Computed values

## manganese orthogermanate (Mn2GeO4) [I-4]
r2SCAN+U results
calculated band gap: 2.04 eV

## LiMnFeO3 [Cm]
r2SCAN+U results
calculated band gap: 1.45 eV